Computed values

Calculations on monoclinic GaAlS3 [Cc] with r²SCANh yield a volume of 21.9 Å³ per atom.